crystal & space group & system & theory & result \\
\hline
Ga$_{2}$Al$_{4}$O$_{9}$ & P$\bar{3}$c1, trigonal & at 600 kelvin & r²SCAN & cubic forces at classical thermal displacements percent of harmonic 16; four phonon percent of heat carrying phonons scattering 6; tunnelling percent of conductivity 17 \\
NaHg$_{2}$O$_{2}$I & P6$_{2}$22, hexagonal & at 300 kelvin & r²SCAN & cubic forces at classical thermal displacements percent of harmonic 20; four phonon percent of heat carrying phonons scattering 17; tunnelling percent of conductivity 13 \\
YCrIrO$_{6}$ & P$\bar{3}$1c, trigonal & at 600 kelvin & r2SCAN+U & cubic forces at classical thermal displacements percent of harmonic 22; four phonon percent of heat carrying phonons scattering 7; tunnelling percent of conductivity 9 \\
FeSbSe & P2$_{1}$/c, monoclinic & at 600 kelvin & r²SCAN & cubic forces at classical thermal displacements percent of harmonic 18; four phonon percent of heat carrying phonons scattering 4; tunnelling percent of conductivity 2 \\
BaLa$_{4}$Cu$_{4}$FeO$_{13}$ & P4/m, tetragonal & at 300 kelvin & r2SCAN+U & cubic forces at classical thermal displacements percent of harmonic 17; four phonon percent of heat carrying phonons scattering 7; tunnelling percent of conductivity 21 \\
ZrTiN$_{2}$ & P4/mmm, tetragonal & at 300 kelvin & r²SCAN & cubic forces at classical thermal displacements percent of harmonic 12; four phonon percent of heat carrying phonons scattering 9; tunnelling percent of conductivity 1 \\
FeCrIrO$_{6}$ & P$\bar{3}$1c, trigonal & at 300 kelvin & r2SCAN+U & cubic forces at classical thermal displacements percent of harmonic 16; four phonon percent of heat carrying phonons scattering 3; tunnelling percent of conductivity 6 \\
CeScS$_{3}$ & Pnma, orthorhombic & at 300 kelvin & r²SCAN & cubic forces at classical thermal displacements percent of harmonic 17; four phonon percent of heat carrying phonons scattering 12; tunnelling percent of conductivity 12 \\
SrGe$_{2}$O$_{5}$ & Cmce, orthorhombic & at 600 kelvin & r²SCAN & cubic forces at classical thermal displacements percent of harmonic 19; four phonon percent of heat carrying phonons scattering 24; tunnelling percent of conductivity 36 \\
Ba$_{2}$SiTe$_{2}$Se$_{2}$ & P2$_{1}$/m, monoclinic & at 600 kelvin & r2SCAN+rVV10 & cubic forces at classical thermal displacements percent of harmonic 27; four phonon percent of heat carrying phonons scattering 16; tunnelling percent of conductivity 22 \\
SrZnAs$_{2}$O$_{7}$ & P2$_{1}$/c, monoclinic & at 300 kelvin & r²SCAN & cubic forces at classical thermal displacements percent of harmonic 16; four phonon percent of heat carrying phonons scattering 8; tunnelling percent of conductivity 19 \\
Cd$_{2}$ZnSe$_{3}$ & Imm2, orthorhombic & at 300 kelvin & r2SCAN+rVV10 & cubic forces at classical thermal displacements percent of harmonic 23; four phonon percent of heat carrying phonons scattering 24; tunnelling percent of conductivity 2 \\
Cu2Ge2AsP3 & C2 & at 600 K & r²SCAN & cubic forces at classical thermal displacements percent of harmonic 29; four phonon percent of heat carrying phonons scattering 17; tunnelling percent of conductivity 2 \\
B-Ho$_{2}$O$_{3}$ & - & at 300 kelvin & r²SCAN & cubic forces at classical thermal displacements percent of harmonic 15; four phonon percent of heat carrying phonons scattering 13; tunnelling percent of conductivity 11 \\
InSbS$_{4}$ & Imma, orthorhombic & at 300 kelvin & r²SCAN & cubic forces at classical thermal displacements percent of harmonic 17; four phonon percent of heat carrying phonons scattering 4; tunnelling percent of conductivity 5 \\
SrMo$_{2}$O$_{2}$(P$_{2}$O$_{7}$)$_{2}$ & P2$_{1}$/c, monoclinic & at 600 kelvin & r2SCAN+U & cubic forces at classical thermal displacements percent of harmonic 19; four phonon percent of heat carrying phonons scattering 34; tunnelling percent of conductivity 55 \\
In$_{4}$GeSb$_{2}$Te & I$\bar{4}$2m, tetragonal & at 600 kelvin & r2SCAN+rVV10 & cubic forces at classical thermal displacements percent of harmonic 27; four phonon percent of heat carrying phonons scattering 30; tunnelling percent of conductivity 5 \\
SrZnV2O7 & P21/c & at 300 K & r²SCAN & cubic forces at classical thermal displacements percent of harmonic 15; four phonon percent of heat carrying phonons scattering 13; tunnelling percent of conductivity 25 \\
orthorhombic PdSe$_{2}$ & - & at 600 kelvin & r2SCAN+rVV10 & cubic forces at classical thermal displacements percent of harmonic 24; four phonon percent of heat carrying phonons scattering 22; tunnelling percent of conductivity 3 \\
CaGaAlSe$_{4}$ & P4/nbm, tetragonal & at 600 kelvin & r2SCAN+rVV10 & cubic forces at classical thermal displacements percent of harmonic 24; four phonon percent of heat carrying phonons scattering 17; tunnelling percent of conductivity 13 \\
BaNd2ZnS5 & I4/mcm & at 300 K & r²SCAN & cubic forces at classical thermal displacements percent of harmonic 18; four phonon percent of heat carrying phonons scattering 8; tunnelling percent of conductivity 19 \\
K$_{2}$ReH$_{9}$ & P$\bar{6}$2m, hexagonal & at 300 kelvin & r²SCAN & cubic forces at classical thermal displacements percent of harmonic 16; four phonon percent of heat carrying phonons scattering 9; tunnelling percent of conductivity 24 \\
Ba3ZnIrO6 & C2/c & at 300 K & r²SCAN & cubic forces at classical thermal displacements percent of harmonic 17; four phonon percent of heat carrying phonons scattering 15; tunnelling percent of conductivity 16 \\
BaAgAuGeS$_{4}$ & C2, monoclinic & at 300 kelvin & r2SCAN+rVV10 & cubic forces at classical thermal displacements percent of harmonic 21; four phonon percent of heat carrying phonons scattering 23; tunnelling percent of conductivity 11 \\
monoclinic Gd2O3 & C2/m & at 300 K & r²SCAN & cubic forces at classical thermal displacements percent of harmonic 14; four phonon percent of heat carrying phonons scattering 17; tunnelling percent of conductivity 17 \\
MgWO$_{4}$ & C2/c, monoclinic & at 600 kelvin & r2SCAN+rVV10 & cubic forces at classical thermal displacements percent of harmonic 20; four phonon percent of heat carrying phonons scattering 16; tunnelling percent of conductivity 19 \\
K$_{3}$Fe$_{2}$O$_{4}$ & Fdd2, orthorhombic & at 300 kelvin & r2SCAN+U & cubic forces at classical thermal displacements percent of harmonic 23; four phonon percent of heat carrying phonons scattering 18; tunnelling percent of conductivity 27 \\
cubic Cu$_{3}$N & - & at 300 kelvin & r²SCAN & cubic forces at classical thermal displacements percent of harmonic 21; four phonon percent of heat carrying phonons scattering 22; tunnelling percent of conductivity 2 \\
Mg$_{7}$NiO$_{8}$ & P4/mmm, tetragonal & at 600 kelvin & r2SCAN+U & cubic forces at classical thermal displacements percent of harmonic 19; four phonon percent of heat carrying phonons scattering 11 \\
ZnInGeAs$_{3}$ & Cm, monoclinic & at 600 kelvin & r2SCAN+rVV10 & cubic forces at classical thermal displacements percent of harmonic 25; four phonon percent of heat carrying phonons scattering 19; tunnelling percent of conductivity 2 \\
BaSr$_{2}$AlO$_{4}$F & I4/mcm, tetragonal & at 300 kelvin & r²SCAN & cubic forces at classical thermal displacements percent of harmonic 16; four phonon percent of heat carrying phonons scattering 9; tunnelling percent of conductivity 9 \\
HfS3 & P21/m & at 600 K & r2SCAN+rVV10 & cubic forces at classical thermal displacements percent of harmonic 23; four phonon percent of heat carrying phonons scattering 15; tunnelling percent of conductivity 2 \\